Task: estimate the AM05 result for willemite-II Si3N4.
Answer: energy difference ΔE with respect to the Fd-3m phase 15.44 meV per atom